Within PET-MAD-S 1.6 (machine-learned potential), As3 S2 Te2 (C2/m) is found to have a bulk modulus B of 20 GPa. LaLuP2 (P4/mmm) was studied in r2SCAN, where its bulk modulus B equals 82 GPa. Within PET-OMat-S (machine-learned potential), Cd1 Hg3 S1 Te3 (Amm2) is found to have a bulk modulus B of 36 GPa. Within EAM (force field), Ta8Ni3Pt (I4/m) is found to have a bulk modulus B of 168 GPa.